compound  symmetry  system  method  remark  result
trigonal I6 Li2 O18 Pt1  #143  O monovacancy, 3d position, fractional coordinates 0.22, 0.12, 0.22, host decomposition products as atomic reservoirs  r²SCAN with HSE06 band edges  further charges may be stable  formation energy (E_F = E_g/2) 1.46 eV
Cs3BiO3  P213  (100) surface, ending in Cs2O over O  r²SCAN+rVV10  -  energy of filled surface states above the top of the valence band 0.22 eV; isotropic surface stress f (tensile positive) 0.3 N/m